Computed values

Crystal  Symmetry  System  Theory  Remark  Result
beta-Si3N4  P63/m  P on Si's site next to interstitial H, net spin 0 μB at charge +2 and 1 μB at charge +1, in a metastable form at charge +1  DD-r²SCAN  one charge is never the lowest (negative U); the pair isn't bound at some charges; such barriers missed their lab check, and real ones can be far lower  nonradiative electron capture barrier in the Marcus approximation, charge state +2 before capture 0.06 eV; height of the crossing point above the initial-state minimum in the configuration coordinate diagram, hole capture at q = +1 1.11 eV; E_b (Marcus), hole capture, q = +1 1.52 eV
α-quartz O2Si  -  substitutional antimony on the silicon site (Sb_Si), M_tot = 0 μ_B at q = +1, M_tot = 1 μ_B at q = 0  DD-r²SCAN  other motions may carry the capture; one vibration describes it poorly; such barriers missed their lab check, and real ones can be far lower  nonradiative electron capture barrier in the Marcus approximation, charge state +1 before capture 1.03 eV
monoclinic HfO2  -  molybdenum at an interstitial site (Mo_i), spin-polarized, total moment 0 μB at charge state 0 and 1 μB at charge state -1, not the lowest-energy structure but a metastable one at charge state 0  DD-r²SCAN  a lower electronic state was found; the carrier changes its orbital on the way; such barriers missed their lab check, and real ones can be far lower  nonradiative electron capture barrier in the Marcus approximation, charge state 0 before capture 0.00 eV
4H-CSi  -  hydrogen–phosphorus complex (H_i–P_Si), h configuration on the Si sublattice, M(q = +2) = 0 μ_B, M(q = +1) = 1 μ_B, with the q = +2 state metastable  HISS  one charge is never the lowest (negative U); the pair isn't bound at some charges; one vibration describes it poorly; from an extrapolated curve; such barriers missed their lab check, and real ones can be far lower  nonradiative electron capture barrier in the Marcus approximation, charge state +2 before capture 0.00 eV; E_b (Marcus), hole capture, q = +1 0.01 eV
Si  -  copper–carbon complex (Cu_i–C_Si), M_tot = 0 μ_B at q = +1, M_tot = 1 μ_B at q = 0  HSE06  one charge is never the lowest (negative U); the pair isn't bound at some charges; such barriers missed their lab check, and real ones can be far lower  nonradiative electron capture barrier in the Marcus approximation, charge state +1 before capture 0.11 eV
β-Ga2O3  -  gallium monovacancy (V_Ga), Ga sublattice position coordinated by 4 O atoms, mean separation 1.84 Å, total spin magnetization 1 μB (charge state -2), 0 μB (charge state -3), metastable state of the -2 defect  DD-r²SCAN  one charge is never the lowest (negative U); the carrier changes its orbital on the way; the host also self-traps holes; such barriers missed their lab check, and real ones can be far lower  E_b (Marcus), hole capture, q = -3 0.27 eV